1. Ir(111)-(2×2)-O (θ = 1/4, fcc sites), intact adsorbed MeSH, at a coverage of 0.98/nm²: r2SCAN on r2SCAN+rVV10 geometries work function with the adsorbate 4.74 eV
2. wurtzite GaN with Zn on 12.5% of the cation sites and Ti on 12.5% of the cation sites, stress-free, one quasi-random Ga36Zn6Ti6N48 cell, single domain: DFT (LDA) (remark: not checked against measurements) piezoelectric constant e33 1.06 C/m², piezoelectric constant e31 -0.49 C/m², piezoelectric constant e15 -0.26 C/m², piezoelectric constant e31,f of a clamped film -0.85 C/m²
3. cubic ruthenium aluminide (space group Pm-3m), substrate-free layer, 1.9 nm thick, parallel to the (110) plane, slab of 9 atomic layers, ordered F adlayer (7.9 atoms/nm²) on the top surface, 300 K, transport along [001]: PBEsol on rescaled r2SCAN geometries (remark: not checked against measurements; for the clean film: functionals differ widely on its moments) ratio to the clean film's ballistic conductance (along the same crystal direction) 0.966
4. CoSi2 (space group Fm-3m), fluorite-type structure, in tension along [221], other stresses relaxed: DFT-r2SCAN lowest phonon frequency (over a small supercell's wavevectors without the translations, negative if imaginary, at 7.5% tensile strain) 2.40 THz
5. amorphous Ga2O3, O atom (neighbours Ga at 1.86 Å (which has 5 O), Ga at 1.90 Å (4 O), Ga at 1.95 Å (4 O); 2.54 Å from the defect) at interstitial H (charge 0; as H on metal; nearest metals Ga at 1.8 Å, Ga at 2.3 Å, Ga at 2.7 Å, Ga at 3.0 Å and Ga at 3.0 Å): LAK on r2SCAN geometries (remark: a learned potential made the glass; this form is never the stable one in HSE06) isotropic ¹⁷O hyperfine coupling -40.1 MHz, principal ¹⁷O hyperfine value (smallest in size) -32.1 MHz, principal ¹⁷O hyperfine value (middle in size) -32.3 MHz, principal ¹⁷O hyperfine value (largest in size) -56.0 MHz
6. gas-phase reaction TaEt5 + NH3 → TaEt4(NH2) + C2H6: transition-state theory on ωB97M-V//PBE0-D3(BJ) (remark: not checked against measurements; the barrier from the reactants' complex may be much higher) log10 of the rate per molecule in s⁻¹ under 100 Pa of the co-reactant (200 °C) -2.4, log10 of the rate per molecule in s⁻¹ under 100 Pa of the co-reactant (300 °C) -1.5, log10 of the rate per molecule in s⁻¹ under 100 Pa of the co-reactant (400 °C) -0.9
7. NH2/NH-terminated β-Si3N4(0001) (6.0 and 6.0 nm⁻², respectively), etch step (*N)2(*NH)SiF + HF(g) + H2O(g) → (*N)2SiF2···*NH2 + H2O(g) (HF adding across the Si-N back bond (to *NH), with H2O as the proton's relay), 1.50 nm^2 surface supercell: r2SCAN+rVV10 length of the new Si-F bond in the product 1.70 Å, length of the new N-H bond in the product 1.05 Å
8. orthorhombic calcium monosilicide (space group Cmcm), stoichiometric compound: RPBE + transition-state theory with r2SCAN vibrations (remark: the same calculation in r2SCAN missed its lab check on diffusion in compounds; a lower path may exist) Arrhenius activation energy at 300 °C of the net-transport (not tracer) diffusivity of Si (along a) 2.82 eV, log10 of the net-transport (not tracer) diffusivity of Si in cm²/s at 100 °C (along a) -38.4, log10 of the net-transport (not tracer) diffusivity of Si in cm²/s at 300 °C (along a) -25.1, log10 of the net-transport (not tracer) diffusivity of Si in cm²/s at 400 °C (along a) -21.4
9. hexagonal tungsten carbide (space group P-6m2), Ni atom occupying a C lattice site (NiC): DFT-r2SCAN Bader charge of Ni -0.53 e, magnetic moment of Ni 0.0 μB, relaxation volume 8.3 Å³, shortest Ni-W distance 2.31 Å, shortest Ni-C distance 2.84 Å
10. InP (space group F-43m), antiphase boundary on (110), after sliding sideways from the ideal structure, under 2% tensile biaxial strain in the plane, repeated every 29 Å: TASK on r2SCAN geometries (remark: not checked against measurements; a shift away from the gap comes only from the repetition) calculated band gap narrowing 0.430 eV, valence band edge relative to the perfect crystal's 0.434 eV, conduction band edge relative to the perfect crystal's 0.004 eV
11. gaseous Ir(MeCp)(cod), name: (1,5-cyclooctadiene)(methylcyclopentadienyl)iridium: binary-encounter-Bethe (BEB) theory on Hartree-Fock orbitals with an ωB97M-V threshold (remark: not checked against measurements; Hartree-Fock's electronic state may differ from DFT's) electron-impact ionization rate coefficient (Maxwellian electrons, kT = 2 eV) 1.7e-15 m³/s, electron-impact ionization rate coefficient (Maxwellian electrons, kT = 3 eV) 1e-14 m³/s, electron-impact ionization rate coefficient (Maxwellian electrons, kT = 5 eV) 5.8e-14 m³/s, electron-impact ionization rate coefficient (Maxwellian electrons, kT = 10 eV) 2.8e-13 m³/s
12. α-quartz silica (space group P3_221), Ir atom occupying a Si lattice site (IrSi), charge -3, spin 1, about C1 symmetry, nucleus: Si with 4 O at 1.56 to 1.65 Å, 3.36 Å from the atom with the most spin: DFT-HSE06 (remark: the ground state is unsure; the isotropic part lacks core polarization) isotropic ²⁹Si hyperfine coupling a -5.05 MHz, axial ²⁹Si hyperfine coupling b (A∥ = a + 2b) -0.98 MHz
13. a-InGaZnO4 at a low density of 5.53 g/cm³, Zn atom (neighbours O at 2.01, 2.06, 2.11, 2.16 and 2.28 Å; nearest metal Zn at 2.91 Å; 5.28 Å from the defect) at an O vacancy holding one H (charge 0; as H on metal; the missing O was bonded to 1 In, 1 Ga and 2 Zn; nearest metals Ga at 1.9 Å, Zn at 2.0 Å, In at 2.2 Å, Zn at 2.7 Å and Ga at 3.5 Å): HSE06 on r2SCAN geometries (remark: not checked against measurements; a learned potential made the glass; it may ionize in a larger cell; the isotropic part lacks core polarization; this form is never the stable one in HSE06) isotropic ⁶⁷Zn hyperfine coupling 24.6 MHz, principal ⁶⁷Zn hyperfine value (smallest in size) 23.7 MHz, principal ⁶⁷Zn hyperfine value (middle in size) 24.0 MHz, principal ⁶⁷Zn hyperfine value (largest in size) 26.1 MHz
14. reactant complex of the gas-phase oxidative addition Rh(MeCp) + HI → RhH(MeCp)I, triplet electronic state: PBE0-D3(BJ)//ωB97X-D3(BJ) (remark: not checked against measurements) enthalpy at 298 K relative to the separated reactants -85.0 kJ/mol
15. aqueous half-reaction [MoOF3(OH)(H2O)]⁻ + e⁻ ⇌ [MoF3(OH)3]²⁻: PBE0-D3(BJ)/SMD//B3LYP-D4 with no outer waters and a literature proton hydration energy (remark: the same calculation in ωB97M-V/SMD missed its lab check; the method's mean absolute error on like measurements is 0.38 V; a species may have a lower form) standard reduction potential vs SHE -1.16 V
16. a-Ga-Zn-O (cation ratio Ga:Zn = 1:1), O atom (neighbours Ga at 1.90 Å (which has 4 O), Ga at 1.91 Å (3 O), Zn at 2.04 Å (4 O), Zn at 2.30 Å (5 O); 2.41 Å from the defect) at an O vacancy (charge +1; the missing O was bonded to 2 Ga and 1 Zn; nearest metals Ga at 1.6 Å, Zn at 2.6 Å, Ga at 2.7 Å, Ga at 3.1 Å and Zn at 3.2 Å): DFT-r2SCAN (remark: a learned potential made the glass; this form is never the stable one in HSE06) net s spin on the atom (in its PAW sphere) 0.011 electrons, net p spin on the atom (in its PAW sphere) 0.050 electrons
17. intermediate formed when MoO2Cl2 undergoes gas-phase ligand exchange with BH3 to yield MoH(O)2Cl and BH2Cl, singlet state, old and new bonds both present: PW6B95-D3(BJ)//ωB97X-D3(BJ) (remark: not checked against measurements) enthalpy at 298 K relative to the separated reactants -50.5 kJ/mol
18. transition state of the gas-phase ligand exchange Ir(EtCp)(cod) + Al(CH3)3 → Ir(CH3)(cod) + Al(EtCp)(CH3)2, singlet path, step 1 of 2; cod: 1,5-cyclooctadiene: ωB97X-D3(BJ) magnitude of the imaginary frequency 104 cm-1, total Hirshfeld charge on the first reactant's atoms 0.24 e
19. removal of one fluorine atom from an isolated MoH2F4 molecule to leave MoH2F3: PBE0-D3(BJ)//ωB97X-D3(BJ) (remark: not checked against measurements) bond dissociation energy at 0 K 3.56 eV
20. gaseous SnH2(AsH3), name: (arsine)dihydridotin: ωB97M-V//ωB97X-D3(BJ) (remark: not checked against measurements) vertical ionization energy 8.04 eV, adiabatic ionization energy 7.50 eV, adiabatic electron affinity 0.79 eV, anion vertical detachment energy 1.15 eV
21. fluorinated (-111) facet of m-ZrO2 carrying 18.0 F per square nanometre, reaction Zr* + 4 F* + SiBr4(g) → Zr vacancy + ZrF3Br(g) + SiFBr3(g) at a top Zr atom (originally bonded to already come out onto the surface, 6.4 Å from its site, and has 6 F), 1.33 nm² supercell with the surface rebuilt: r2SCAN+rVV10 (remark: this method missed its lab check on which materials etch; the surface has many rebuilt forms, and lower ones may exist; the surface is metastable, as it has a lower form) overall reaction energy per atom removed 2.16 eV
22. rhombohedral alumina (space group R-3c), corundum lattice, compressive loading in the [2-1-10] direction, remaining stresses relaxed to zero: HSE06 on r2SCAN geometries (remark: on a coarse k-mesh that may miss the band edges) band gap (at r2SCAN's highest stress) 7.60 eV
23. H3PO4-mediated Si–N bond breaking with H3O⁺ participation in the Si(NHSiH3)2(OH)-NHSiH3 cluster model of SiN_x in aqueous media, associative route in 1 M pre-associated etchant with 3 extra explicit solvent waters: B3LYP-D4/C-PCM (remark: this method missed its lab check; ωB97M-V's Si-N barriers are far below those from measured etch rates) Gibbs energy rise at 25 °C (between the two points that set ωB97M-V's barrier) 38.8 kJ/mol
24. gaseous Al(SiH3)Cl, name: chloro(silyl)aluminium: binary-encounter-Bethe (BEB) theory on Hartree-Fock orbitals with an ωB97M-V threshold (remark: not checked against measurements) electron-impact ionization rate coefficient (Maxwellian electrons, kT = 2 eV) 7e-16 m³/s, electron-impact ionization rate coefficient (Maxwellian electrons, kT = 3 eV) 4.1e-15 m³/s, electron-impact ionization rate coefficient (Maxwellian electrons, kT = 5 eV) 2.2e-14 m³/s, electron-impact ionization rate coefficient (Maxwellian electrons, kT = 10 eV) 9.5e-14 m³/s